At the HSE06+rVV10 on r2SCAN+rVV10 geometries level, one lithium atom on free-standing monolayer 1H-MoSe2 with oxygen in place of one selenium of the upper face (remark: not checked against measurements) shows an out-of-plane diffusion barrier across the sheet from the top side, from the landing site of 3.47 eV and a penetration barrier from below, relative to the landing site of 2.95 eV. According to rev-vdW-DF2, one Bi atom on free-standing monolayer 1H-TaS2 with one Ta vacancy (remark: not checked against measurements; leaving the opening costs more) has a barrier to cross the sheet from its landing position of 1.07 eV. According to RPBE on rev-vdW-DF2 geometries, single Pt atom on free-standing monolayer 1H-TaS2 with a single Ta vacancy (remark: not checked against measurements; leaving the opening costs more) has a barrier to cross the sheet from its landing position of 0.17 eV and a trans-sheet penetration energy barrier measured from the deepest adsorption or binding site of 0.34 eV. At the r2SCAN+rVV10 level, one Zn atom on free-standing pristine monolayer 1H-MoSe2 (remark: not checked against measurements) shows a barrier to cross the sheet from its landing position of 3.32 eV. At the HSE06+rVV10 on r2SCAN+rVV10 geometries level, single Cd atom on free-standing graphene with a six-atom vacancy (one ring removed) whose 6 edge atoms are each terminated by one H (remark: not checked against measurements) shows a barrier to cross the sheet from its landing position of 2.81 eV. At the RPBE on r2SCAN+rVV10 geometries level, one Mg atom on free-standing monolayer 1H-MoSe2 with two Se vacancies, one in each face and as close as they can be (remark: not checked against measurements) shows a barrier to cross the sheet from its landing position of 2.36 eV. At the HSE06+rVV10 on r2SCAN+rVV10 geometries level, one Cd atom on free-standing pristine monolayer InSe (remark: not checked against measurements) shows a barrier to cross the sheet from its landing position of 1.66 eV. At the RPBE on r2SCAN+rVV10 geometries level, Sn single atom on pristine InSe monolayer, free-standing (remark: not checked against measurements) shows a barrier to cross the sheet from its landing position of 1.80 eV. According to r2SCAN+rVV10, one Cr atom on free-standing graphene with a six-atom hole (one ring) whose 6 rim atoms are replaced by N (remark: not checked against measurements; the atom falls into the opening, which then holds it; leaving the opening costs more) has a barrier to cross the sheet from its landing position of 0.00 eV. According to r2SCAN+rVV10, lone platinum atom on a free-standing one-layer 1H-MoSe2 membrane with one missing Se atom in the top face (remark: not checked against measurements) has an out-of-plane diffusion barrier across the sheet from the top side, from the landing site of 4.38 eV and a penetration barrier from below, relative to the landing site of 1.35 eV. At the r2SCAN+rVV10 level, one Ta atom on a free-standing octahedral (1T) PtSe2 monolayer missing one Se atom from its upper face (remark: not checked against measurements; may not be converged; from below, a trap on the path costs more to leave; assumes that the spin changes freely) shows an out-of-plane diffusion barrier across the sheet from the top side, from the landing site of 3.44 eV and a penetration barrier from below, relative to the landing site of 0.11 eV. According to RPBE on r2SCAN+rVV10 geometries, isolated K atom on free-standing monolayer h-BN with a tetravacancy (one N and its 3 neighbours removed) whose 6 rim sites are occupied by O (remark: not checked against measurements; leaving the opening costs more) has a barrier to cross the sheet from its landing position of 0.38 eV.